## rhombohedral Sc7Cl12 (space group R-3, #148), Sc-site Zr (6-fold site), substitution level 1/14
r²SCAN results
density of states within about 0.4 eV of the Fermi level: 0.669 states/eV per atom

## orthorhombic UWC2 (space group Pnma, #62)
MS-B86bl results
density of states within about 0.4 eV of the Fermi level: 0.938 states/eV per atom

## trigonal HfNi2As2 (space group P-3m1, #164), neutral vacancy on the Hf sublattice, 30-site supercell
GGA-PBEsol results
density of states within about 0.4 eV of the Fermi level: 0.634 states/eV per atom

## tetragonal MgNi4P2 (space group P4_2/mnm, #136), Mg-site Cd, substitution level 1/4
DFT-LDA results
density of states within about 0.4 eV of the Fermi level: 0.533 states/eV per atom

## cubic LiPd2 (space group Fd-3m, #227)
LAK results
density of states within about 0.4 eV of the Fermi level: 0.439 states/eV per atom

## A15 Ti3Au, Au-site Zr, substitution level 1/8
GGA-PBEsol results
density of states within about 0.4 eV of the Fermi level: 1.197 states/eV per atom

## tetragonal Y2IrNi3As4 (space group P-4m2, #115), As-site Pb (site 1 of 3), substitution level 1/16
HSE results
density of states within about 0.4 eV of the Fermi level: 0.333 states/eV per atom

## SrAl4Ga2 (space group Pmm2)
r²SCAN results
density of states within about 0.4 eV of the Fermi level: 0.276 states/eV per atom

## orthorhombic NbRuCoAg (space group Pmmm, #47), Co-site Au, substitution level 1/8
GGA-PBEsol results
density of states within about 0.4 eV of the Fermi level: 0.674 states/eV per atom
spin polarisation near the Fermi level: -36.89 %
net spin moment of the cell: 4.221 μB
largest spin moment on one atom: 0.895 μB

## YbCuSb (space group Cmc21), Sn substituting for Sb, 1 in 8
r²SCAN results
density of states within about 0.4 eV of the Fermi level: 0.143 states/eV per atom

## monoclinic Sc2Au2Zn3 (space group C2/m, #12), neutral native Zn interstitial, 28-site supercell
r²SCAN+SOC results
density of states within about 0.4 eV of the Fermi level: 0.452 states/eV per atom

## Mn6Co2Al7Ge (space group P4mm), far pair
r²SCAN+rVV10 results
density of states within about 0.4 eV of the Fermi level: 0.456 states/eV per atom
spin polarisation near the Fermi level: -21.37 %
net spin moment of the cell: 31.7 μB
largest spin moment on one atom: 2.905 μB

## cubic PdAgTl2Cl6 (space group Fm-3m, #225), Tl-site Pb, substitution level 1/8
HISS results
density of states within about 0.4 eV of the Fermi level: 0.240 states/eV per atom

## tetragonal FeCoPd6 (space group P4/mmm, #123), Co-site Ni, substitution level 1/4
GGA-PBEsol results
density of states within about 0.4 eV of the Fermi level: 1.232 states/eV per atom
spin polarisation near the Fermi level: -49.29 %
net spin moment of the cell: 27.4 μB
largest spin moment on one atom: 3.209 μB

## LaTi7Ni4 (space group Imm2), far pair
HSE results
density of states within about 0.4 eV of the Fermi level: 0.930 states/eV per atom

## monoclinic Au4Ag2Li3 (space group C2/m, #12)
r²SCAN results
density of states within about 0.4 eV of the Fermi level: 0.237 states/eV per atom

## rhombohedral Ti3AlC (space group R-3m, #166), Al-site In, substitution level 1/7
GGA-PBEsol results
density of states within about 0.4 eV of the Fermi level: 0.671 states/eV per atom

## tetragonal Ta8W (space group I4/mmm, #139), neutral N in an interstitial position, 27-site supercell
r²SCAN results
density of states within about 0.4 eV of the Fermi level: 0.977 states/eV per atom

## Sc5Si3 (space group P63/mcm), Y substituting for Sc (15-fold site), 1 in 30
r²SCAN+SOC results
density of states within about 0.4 eV of the Fermi level: 0.606 states/eV per atom

## tetragonal HfZr4N5 (space group I4/mmm, #139), Zr-site Ti (site 1 of 2), 25% Ti doping
r²SCAN results
density of states within about 0.4 eV of the Fermi level: 0.356 states/eV per atom

## monoclinic LaZrTe3 (space group C2/m, #12), Zr-site Ti, substitution level 1/6
GGA-PBEsol results
density of states within about 0.4 eV of the Fermi level: 0.515 states/eV per atom
spin polarisation near the Fermi level: 4.41 %
net spin moment of the cell: 0.987 μB
largest spin moment on one atom: 0.662 μB

## HfPtAl (space group P-62c), Ni substituting for Pt (9-fold site), 1 in 12
HSE results
density of states within about 0.4 eV of the Fermi level: 0.285 states/eV per atom

## monoclinic TaNb2W8 (space group C2/m, #12)
r²SCAN results
density of states within about 0.4 eV of the Fermi level: 0.413 states/eV per atom

## cubic Ra2ScPtO6 (space group Fm-3m, #225), O-site N, substitution level 1/24
HSE12s results
remark: doubtful: the cells may be in different spin or electronic states, so their differences needn't come from the stated change
density of states within about 0.4 eV of the Fermi level: 0.419 states/eV per atom

## hexagonal URhSn (space group P-62m, #189), neutral vacancy on the Rh sublattice (next to 3 Sn and 6 U), 27-site supercell
GGA-PBEsol results
density of states within about 0.4 eV of the Fermi level: 1.999 states/eV per atom
spin polarisation near the Fermi level: 77.04 %
net spin moment of the cell: 19.9 μB
largest spin moment on one atom: 1.987 μB

## Co5Ni4Cu3 (space group Cm)
r²SCAN results
density of states within about 0.4 eV of the Fermi level: 0.834 states/eV per atom
spin polarisation near the Fermi level: -64.59 %
largest spin moment on one atom: 1.997 μB

## hexagonal Ni2Sn3 (space group P6_3/mmc, #194)
r²SCAN results
density of states within about 0.4 eV of the Fermi level: 0.322 states/eV per atom

## rhombohedral Co3AsO8 (space group R-3m, #166)
OFR2 results
density of states within about 0.4 eV of the Fermi level: 0.654 states/eV per atom
spin polarisation near the Fermi level: -56.00 %
largest spin moment on one atom: 0.475 μB

## monoclinic YNi4InAl2 (space group C2/m, #12)
HSE results
density of states within about 0.4 eV of the Fermi level: 0.472 states/eV per atom

## tetragonal FeIr4Al3 (space group P4/mmm, #123)
GGA-PBEsol results
density of states within about 0.4 eV of the Fermi level: 0.637 states/eV per atom
spin polarisation near the Fermi level: -63.35 %
largest spin moment on one atom: 3.145 μB

## cubic AuAl7 (space group Fm-3m, #225), Al-site Ge (next to 12 Al), substitution level 1/56
HSE12s+SOC results
remark: doubtful
density of states within about 0.4 eV of the Fermi level: 0.308 states/eV per atom

## cubic BaInO3 (space group Pm-3m, #221), neutral vacancy on the Ba sublattice, 35-site supercell
r²SCAN+SOC results
density of states within about 0.4 eV of the Fermi level: 1.036 states/eV per atom